Simulation summary

cubic Ag [Fm-3m], interstitial nitrogen at a coherent (111) twin boundary
functional: r2SCAN (VASP)
remark: not checked against measurements
segregation energy (on the lowest site in the fault, negative if bound): -0.103 eV

substitutional F at a top-layer Al site of the Al-terminated NiAl(100) surface
functional: r2SCAN+rVV10 on rescaled rev-vdW-DF2 geometries
remark: the same calculation in rev-vdW-DF2 missed its lab check on pure metals; metastable, as the impurity lies over 1 eV lower away from the site
segregation energy (from the like site 5.7 Å deep, negative if this site is favored): -2.03 eV

hexagonal Re [P63/mmc], V substituting for Re at the I2 intrinsic stacking fault on (0001)
functional: PBEsol on r2SCAN geometries
remark: not checked against measurements
segregation energy (on the site nearest the fault plane, negative if bound): -0.327 eV

cubic AlSb [F-43m], N substituting for Sb at an intrinsic stacking fault (ISF) on (111), charge state 0
functional: HSE06 on r2SCAN geometries (VASP)
remark: not checked against measurements
segregation energy (on the site nearest the fault plane, negative if bound): -0.007 eV
segregation energy (on the site near the fault that is lowest in r2SCAN, but not in this method, negative if bound): 0.006 eV

cubic HfN [Fm-3m], Ge replacing Hf at the metal-centered coherent twin boundary (cations on the twin plane), (111),
functional: PBEsol on r2SCAN geometries
remark: not checked against measurements; the reference site may not be converged
segregation energy (on the site nearest the fault plane, negative if bound): 0.073 eV

As_Zr defect 1.1 Å beneath the Si-terminated (021) surface of ZrSi2, c < a < b setting, As moves off the lattice site on relaxation
functional: r2SCAN+rVV10 on rescaled rev-vdW-DF2 geometries
remark: the same calculation in rev-vdW-DF2 missed its lab check on pure metals; metastable, as a structure with a displaced host atom lies lower; reference state: metastable, as a structure with a displaced host atom lies lower
segregation energy (from the like site 4.6 Å deep, negative if this site is favored): -0.86 eV

cubic BP [F-43m], O solute atom at an P lattice site, coherent TB on (111),, rotation-type twin, total supercell charge +1
functional: r²SCAN
remark: not checked against measurements
segregation energy (on the site nearest the fault plane, negative if bound, from the side of the polar fault on which the guest's energy is lower): 0.070 eV
segregation energy (on the lowest site near the fault, negative if bound, from the side of the polar fault on which the guest's energy is lower): 0.005 eV

Pd in place of one Ta atom 0.6 Å below the N-terminated ε-TaN(10-11) surface
functional: BEEF-vdW on rescaled rev-vdW-DF2 geometries
remark: the same calculation in rev-vdW-DF2 missed its lab check on pure metals; reference state: metastable, as a structure with a displaced host atom lies over 1 eV lower
segregation energy (from the like site 3.7 Å deep, negative if this site is favored): -3.58 eV

Ge [Fd-3m], O on Ge's site at the coherent twin boundary on (111), charge 0
functional: PBEsol on r2SCAN geometries
remark: not checked against measurements
segregation energy (on the site nearest the fault plane, negative if bound): -0.063 eV
segregation energy (on the lowest site near the fault, negative if bound): -0.086 eV

Rh(110) with one Rh atom 4.0 Å below the surface replaced by Sc
functional: RPBE on rescaled rev-vdW-DF2 geometries
remark: the same calculation in rev-vdW-DF2 missed its lab check on pure metals; reference state: run without spin, though it may be magnetic
segregation energy (from the like site 5.2 Å deep, negative if this site is favored): -0.12 eV

hexagonal Ti [P63/mmc], Ti-site Re at the energy barrier top for 1/3[-12-10] shear on (10-10)
functional: r²SCAN
remark: not checked against measurements; a lower structure may be missing; this method probably overstates the magnetism
segregation energy (on the site nearest the fault plane, negative if bound): -0.474 eV
segregation energy (on the lowest site near the fault, negative if bound): -0.654 eV

hexagonal Ru [P63/mmc], interstitial oxygen at a coherent (10-11) twin boundary
functional: r²SCAN
remark: not checked against measurements
segregation energy (on the lowest site in the fault, negative if bound): -0.812 eV